Computed values

| Crystal | System | Functional | Smallest-magnitude principal component of the carbon-13 HFC tensor [MHz] | Intermediate-magnitude principal value of the ¹³C hyperfine tensor [MHz] | Largest-magnitude principal value of the ¹³C hyperfine tensor [MHz] | Core-polarization correction to the ¹³C Fermi-contact hyperfine coupling [MHz] |
|---|---|---|---|---|---|---|
| diamond (carbon) | Si-N pair (SiC–NC), charge 0, spin 1/2, about Cs symmetry, nucleus: C with 4 C at 1.49 to 1.55 Å, 1.49 Å from the atom with the most spin | HSE06 | -16.7 | -18.6 | -19.7 | 3.29 |